DFT results

At the DFT-r2SCAN level, Rb2HgF4 (rubidium mercury fluoride) (Fd-3m) shows a magnetic moment of 0.00 μB per atom.